DFT results

According to rev-vdW-DF2, NbMoSe4 [#187] ((0001) biaxial strain, ε∥ = -3.6%, ε⊥ = 0) has a mean density of states in a window of roughly ±0.2 eV centred on EF of 0.537 states/eV per atom, a strain energy of 37.98 meV/atom and a mean in-plane stress (negative in compression) of -8.373 GPa.